Calculated properties

Pt5Zn3 [Cmmm, #65] by DFT-PBEsol (remark: without LO-TO splitting) -> ω_max(Γ) 215 cm⁻¹